Calculated properties

HISS gives RbEuS2 in R-3m a density of states within about 0.4 eV of the Fermi level of 0.000 states/eV per atom and a largest spin moment on one atom of 6.064 μB.
DFT-LDA predicts that the (110) TlCuZrSe3 surface in Cmcm (11.0 Å film) has an electron affinity of 4.42 eV.
r2SCAN meta-GGA predicts that the point defect Cd(Al) (4-fold site) in LaAl in Cmcm (12.5% Cd) has a density of states within about 0.4 eV of the Fermi level of 0.613 states/eV per atom.
HSE06 hybrid DFT predicts that the (001) NaReF6 surface in Fm-3m (8.4 Å film) has a net moment of 0.25 μB/atom.
sX-LDA predicts that HfTiSe4 in Pc has a calculated band gap of 0.77 eV.
MACE-MPA-0 (machine-learned potential) predicts that the neutral point defect V(Zr) in ZrTiPd in P4/mmm (54-atom cell, from the pure elements) has a defect formation energy of 2.62 eV.
DFT-LDA gives GaCl in C2/m a hole mass (harmonic mean over directions) of 0.129 m_e.
TM predicts that Cd2BiSbO6 in R3 has a hole mass (harmonic mean over directions) of 2.112 m_e and an energy of mixing from CdBiO3 and CdSbO3 in the R3 structure of -140.2 meV/atom.
DFT-LDA predicts that the point defect Cr(Ca) in fluorite CaF2 (1 in 8) (remark: doubtful) has a calculated widest gap near the Fermi level of 3.661 eV. Experimentally, undoped CaF2 (Fm-3m) has a band gap of 11.92 eV.
SevenNet-0 (machine-learned potential) gives Hf2Nb2Ti3C7 in R-3m a bulk modulus of 267 GPa.
HSE06 hybrid DFT gives WRu2 in C2/c a density of states within about 0.4 eV of the Fermi level of 0.545 states/eV per atom.
PET-OMat-S (machine-learned potential) predicts that ZrNiGe in P63mc has a volume of 16.1 Å³/atom.
HSE03 gives LaCuIrGe2 in I-4m2 a density of states within about 0.4 eV of the Fermi level of 0.508 states/eV per atom.
GGA-PBEsol predicts that the neutral point defect V(H) in Ca2NH in R-3m (28-atom cell) has a net spin moment of the cell of 1 μB and a largest spin moment on one atom of 0.020 μB.
r2SCAN meta-GGA predicts that the point defect Se(S) (next to 3 Re) in Re3SnS4Te4 in R3m (1 in 16) has a density of states within about 0.4 eV of the Fermi level of 0.394 states/eV per atom.
GGA-PBEsol gives UFe2Si2 in I4/mmm a density of states within about 0.2 eV of the Fermi level of 0.801 states/eV per atom, a spin polarisation near the Fermi level of -9.49 % and a largest spin moment on one atom of 0.413 μB.
GGA-PBEsol gives MgCu3S2Te2 in C2 an energy of formation of -0.32 eV/atom.
HSE06+D3 gives a two-dimensional (2D) nanosheet of MgSnSi2O6 in R3 (1 layer) a cleavage energy of 0.23 J/m2.
HSE06 hybrid DFT predicts that the point defect As(P) in Cu3PS4 in I-42m (1 in 4) has a calculated widest gap near the Fermi level of 1.452 eV and a calculated gap between filled and empty levels of 1.452 eV.
PET-OMat-S (machine-learned potential) gives In3AlGa2N5As in Cm a shear modulus (Hill average) of 49.18 GPa, a Young's modulus (Hill average) of 128.5 GPa, a highest zone-centre vibration of the computed cell of 608.0 cm⁻¹, an energy of mixing from In3Ga3N5As and In3Al3N5As in the Cm structure of -3.710 meV/atom, a Poisson's ratio (Hill average) of 0.306 and a Vickers hardness (empirical estimate) of 7.427 GPa.
DFT-LDA gives the (10-11) Au4InGa2 surface in R-3m (10.9 Å film) a density of states within about 0.2 eV of the Fermi level of 0.348 states/eV per atom.
HSE06 hybrid DFT predicts that FrRhF6 in R-3 has a calculated band gap of 1.98 eV.
r2SCAN meta-GGA gives Ni3Pt5Pd6Al2 in C2 (remark: doubtful) a net moment of 0.28 μB/atom.
HLE17 predicts that the point defect Sn(C) (next to 4 Nb) in ZrNb2Si2C5 in P3m1 (1 in 20) has a density of states within about 0.4 eV of the Fermi level of 0.281 states/eV per atom.